LAK on r2SCAN geometries gives an O atom (bonded to 1 In and 2 Ga; 3.48 Å from the defect) at interstitial H (charge -1; as a hydroxyl; nearest metals Ga at 2.3 Å, Zn at 2.5 Å, In at 2.6 Å, Ga at 3.1 Å and In at 3.1 Å) in amorphous indium gallium zinc oxide with an atomic ratio of In:Ga:Zn = 2:3:1 (remark: such values missed their lab check; a learned potential made the glass; metals trap two of the electrons, and in HSE06 such forms are almost never as stable as charge +1; includes a lasting rearrangement of the glass) a C_Q (e²qQ/h) of ¹⁷O of 4.74 MHz.
HSE06 on r2SCAN geometries gives an O atom (bonded to 2 In and 1 Ga; 2.78 Å from the defect) at an O vacancy holding one H (charge -1; as H on metal; the missing O was bonded to 1 In and 2 Ga; nearest metals Ga at 1.8 Å, Ga at 2.0 Å, In at 2.4 Å, Ga at 2.8 Å and In at 3.1 Å) in indium gallium oxide (amorphous, 2 In per 1 Ga) (remark: such values missed their lab check; a learned potential made the glass; it may ionize in a larger cell; metals trap two of the electrons, and in HSE06 such forms are almost never as stable as charge +1) a C_Q (e²qQ/h) of ¹⁷O of 5.68 MHz.
HSE06 on r2SCAN geometries gives an O atom (bonded to 2 Ga; to 3 Ga without the defect; 2.84 Å from the defect) at an O vacancy (charge 0; the missing O was bonded to 3 Ga; nearest metals Ga at 1.4 Å, Ga at 1.7 Å, Ga at 2.3 Å, Ga at 3.3 Å and Ga at 3.4 Å) in non-crystalline Ga2O3 (remark: such values missed their lab check; a learned potential made the glass; includes a lasting rearrangement of the glass) a C_Q (e²qQ/h) of ¹⁷O of 6.02 MHz.
HSE06 on r2SCAN geometries predicts that an O atom (bonded to 3 Ga; 2.56 Å from the defect) at an O vacancy (charge +2; the missing O was bonded to 2 Ga and 1 Zn; nearest metals Ga at 2.1 Å, Ga at 2.4 Å, Ga at 2.8 Å, Ga at 3.0 Å and Zn at 3.2 Å) in amorphous indium gallium zinc oxide with an atomic ratio of In:Ga:Zn = 1:4:1 (remark: such values missed their lab check; a learned potential made the glass) has a C_Q (e²qQ/h) of ¹⁷O of 6.45 MHz.
LAK on r2SCAN geometries gives an O atom (bonded to 2 In and 2 Ga; 3.30 Å from the defect) at interstitial H (charge +1; as a hydroxyl; nearest metals Ga at 2.3 Å, Ga at 2.5 Å, In at 2.7 Å, In at 2.8 Å and Ga at 3.3 Å) in indium gallium oxide (amorphous, 1 In per 1 Ga) (remark: such values missed their lab check; a learned potential made the glass; includes a lasting rearrangement of the glass) a C_Q (e²qQ/h) of ¹⁷O of 2.68 MHz.
LAK on r2SCAN geometries predicts that an O atom (bonded to 2 Ga and 2 Zn at 1.86 to 2.07 Å) in gallium zinc oxide (amorphous, 2 Ga per 1 Zn) (quenched, defect-free, sample ID 3) (remark: such values missed their lab check; a learned potential made the glass) has a C_Q (e²qQ/h) of ¹⁷O of -2.42 MHz.
DFT-r2SCAN predicts that an O atom (bonded to 2 Ga and 2 Zn; 2.51 Å from the defect) at interstitial H (charge -1; as H on metal; nearest metals Ga at 1.6 Å, Zn at 2.2 Å, Ga at 2.5 Å, Zn at 2.9 Å and Zn at 3.0 Å) in gallium zinc oxide (amorphous, 1 Ga per 1 Zn) (remark: such values missed their lab check; a learned potential made the glass; usually not the lowest form at this charge) has a C_Q (e²qQ/h) of ¹⁷O of -2.48 MHz and an electric-field-gradient (EFG) asymmetry η of 0.83.
r2SCAN with semicore states predicts that an O atom (bonded to 2 Ga and 1 Zn at 1.86 to 2.01 Å) in amorphous Ga-Zn oxide (Ga:Zn = 1:2) (defect-free, quenched sample 7) (remark: such values missed their lab check; a learned potential made the glass) has a C_Q (e²qQ/h) of ¹⁷O of 6.20 MHz.
r2SCAN with semicore states predicts that an O atom (bonded to 2 In and 1 Ga at 1.90 to 2.26 Å) in indium gallium oxide (amorphous, 1 In per 5 Ga) (quenched, defect-free, sample ID 6) (remark: such values missed their lab check; a learned potential made the glass) has a C_Q (e²qQ/h) of ¹⁷O of 4.94 MHz.
DFT-r2SCAN gives an O atom (bonded to 3 In and 1 Ga; 3.41 Å from the defect) at interstitial H (charge +1; as a hydroxyl; nearest metals Ga at 2.4 Å, In at 2.6 Å, In at 2.7 Å, In at 3.4 Å and In at 3.6 Å) in indium gallium oxide (amorphous, 3 In per 1 Ga) (remark: such values missed their lab check; a learned potential made the glass) a C_Q (e²qQ/h) of ¹⁷O of -1.64 MHz and an electric-field-gradient (EFG) asymmetry η of 0.78.
HSE06 on r2SCAN geometries predicts that an O atom (bonded to 1 In, 2 Ga and 1 Zn; to 2 In and 1 Zn without the defect; 2.91 Å from the defect) at interstitial H (charge -1; as a hydroxyl; nearest metals Ga at 2.4 Å, Zn at 2.5 Å, In at 2.6 Å, Zn at 2.8 Å and Zn at 2.8 Å) in amorphous indium gallium zinc oxide with an atomic ratio of In:Ga:Zn = 1:3:2 (remark: such values missed their lab check; a learned potential made the glass; metals trap two of the electrons, and in HSE06 such forms are almost never as stable as charge +1) has a C_Q (e²qQ/h) of ¹⁷O of 3.60 MHz.
DFT-r2SCAN predicts that an O atom (bonded to 4 Ga; 3.18 Å from the defect) at interstitial H (charge +1; as a hydroxyl; nearest metals Ga at 2.3 Å, Ga at 2.4 Å, Ga at 2.7 Å, Ga at 2.9 Å and Ga at 3.1 Å) in gallium zinc oxide (amorphous, 5 Ga per 1 Zn) (remark: such values missed their lab check; a learned potential made the glass; the sign means little, as η is near 1) has a C_Q (e²qQ/h) of ¹⁷O of -2.81 MHz and an electric-field-gradient (EFG) asymmetry η of 0.95.
LAK on r2SCAN geometries predicts that an O atom (bonded to 1 In and 3 Zn at 1.95 to 2.25 Å) in indium zinc oxide (amorphous, 1 In per 5 Zn) (quenched, defect-free, sample ID 3) (remark: such values missed their lab check; a learned potential made the glass) has a C_Q (e²qQ/h) of ¹⁷O of 3.59 MHz.
HSE06 on r2SCAN geometries gives an O atom (bonded to 1 Ga and 3 Zn; to 1 Ga and 2 Zn without the defect; 3.46 Å from the defect) at interstitial H (charge -1; as a hydroxyl; nearest metals Zn at 2.6 Å, Zn at 2.7 Å, Zn at 2.9 Å, Ga at 3.0 Å and In at 3.2 Å) in amorphous In-Ga-Zn oxide (In:Ga:Zn = 1:3:6) (remark: such values missed their lab check; a learned potential made the glass; it may ionize in a larger cell; metals trap two of the electrons, and in HSE06 such forms are almost never as stable as charge +1) a C_Q (e²qQ/h) of ¹⁷O of 3.79 MHz.
HSE06 on r2SCAN geometries predicts that an O atom (bonded to 4 Zn; 3.99 Å from the defect) at an O vacancy holding one H (charge -1; as H on metal; the missing O was bonded to 5 Zn; nearest metals Zn at 2.0 Å, Zn at 2.0 Å, Zn at 2.2 Å, Zn at 2.4 Å and Zn at 2.5 Å) in gallium zinc oxide (amorphous, 1 Ga per 5 Zn) (remark: such values missed their lab check; a learned potential made the glass; it may ionize in a larger cell; metals trap two of the electrons, and in HSE06 such forms are almost never as stable as charge +1) has a C_Q (e²qQ/h) of ¹⁷O of 2.32 MHz.
LAK on r2SCAN geometries predicts that an O atom (bonded to 3 In and 1 Ga; 3.68 Å from the defect) at an O vacancy (charge +2; the missing O was bonded to 2 In and 1 Zn; nearest metals Zn at 2.2 Å, In at 2.3 Å, In at 2.9 Å, Ga at 3.0 Å and In at 3.6 Å) in amorphous indium gallium zinc oxide with an atomic ratio of In:Ga:Zn = 10:1:1 (remark: such values missed their lab check; a learned potential made the glass) has a C_Q (e²qQ/h) of ¹⁷O of 2.71 MHz.
LAK on r2SCAN geometries predicts that an O atom (bonded to 3 In; 3.68 Å from the defect) at interstitial H (charge -1; as H on metal; nearest metals In at 1.9 Å, In at 1.9 Å, In at 2.3 Å, In at 3.0 Å and Zn at 3.6 Å) in indium zinc oxide (amorphous, 5 In per 1 Zn) (remark: such values missed their lab check; a learned potential made the glass; usually not the lowest form at this charge) has a C_Q (e²qQ/h) of ¹⁷O of 5.62 MHz.
r2SCAN with semicore states predicts that an O atom (bonded to 3 In and 1 Zn at 2.08 to 2.19 Å) in amorphous In-Zn oxide (In:Zn = 2:1) (defect-free, quenched sample 5) (remark: such values missed their lab check; a learned potential made the glass) has a C_Q (e²qQ/h) of ¹⁷O of -3.45 MHz.
DFT-r2SCAN predicts that an O atom (bonded to 1 In, 1 Ga and 2 Zn; 3.23 Å from the defect) at an O vacancy with one H 2.6 Å away (charge -1; as H on metal; the missing O was bonded to 1 In, 1 Ga and 1 Zn; the metals nearest to the vacant site are In at 1.5 Å, Ga at 1.6 Å, Ga at 2.6 Å, Ga at 3.5 Å and Ga at 3.6 Å) in non-crystalline InGaZnO4 (remark: such values missed their lab check; a learned potential made the glass; the structure isn't a minimum in HSE06; metals trap two of the electrons, and in HSE06 such forms are almost never as stable as charge +1) has a C_Q (e²qQ/h) of ¹⁷O of -2.38 MHz and an electric-field-gradient (EFG) asymmetry η of 0.88.
LAK on r2SCAN geometries predicts that an O atom (bonded to 2 In and 1 Ga at 1.85 to 2.15 Å) in amorphous indium gallium zinc oxide with an atomic ratio of In:Ga:Zn = 2:1:3 (quenched, defect-free, sample ID 3) (remark: such values missed their lab check; a learned potential made the glass) has a C_Q (e²qQ/h) of ¹⁷O of 3.82 MHz.
DFT-r2SCAN predicts that an O atom (neighbours Zn at 1.99 Å (which has 4 O), In at 2.08 Å (5 O), In at 2.14 Å (5 O); 2.47 Å from the defect) at an O vacancy holding one H (charge -1; as H on metal; the missing O was bonded to 2 In and 2 Zn; nearest metals In at 1.9 Å, Zn at 2.1 Å, Zn at 2.1 Å, In at 2.2 Å and Zn at 3.5 Å) in indium zinc oxide (amorphous, 1 In per 2 Zn) (remark: such values missed their lab check; a learned potential made the glass; it may ionize in a larger cell; metals trap two of the electrons, and in HSE06 such forms are almost never as stable as charge +1; the sign means little, as η is near 1) has a C_Q (e²qQ/h) of ¹⁷O of -5.37 MHz and an electric-field-gradient (EFG) asymmetry η of 0.94.
DFT-r2SCAN gives an O atom (bonded to 3 In; 3.10 Å from the defect) at an O vacancy (charge 0; the missing O was bonded to 3 Ga; nearest metals Ga at 1.4 Å, Ga at 1.6 Å, Ga at 2.3 Å, In at 3.2 Å and In at 3.7 Å) in amorphous In-Ga oxide (In:Ga = 1:2) (remark: such values missed their lab check; a learned potential made the glass; includes a lasting rearrangement of the glass) a C_Q (e²qQ/h) of ¹⁷O of 5.50 MHz and an electric-field-gradient (EFG) asymmetry η of 0.55.
LAK on r2SCAN geometries gives an O atom (bonded to 3 In at 2.01 to 2.16 Å) in amorphous In-Ga-Zn oxide (In:Ga:Zn = 3:2:1) (defect-free, quenched sample 8) (remark: such values missed their lab check; a learned potential made the glass) a C_Q (e²qQ/h) of ¹⁷O of 4.01 MHz.
LAK on r2SCAN geometries gives an O atom (bonded to 3 In and 1 Zn at 1.93 to 2.20 Å) in amorphous indium gallium zinc oxide with an atomic ratio of In:Ga:Zn = 3:1:1 (quenched, defect-free, sample ID 6) (remark: such values missed their lab check; a learned potential made the glass) a C_Q (e²qQ/h) of ¹⁷O of 2.33 MHz.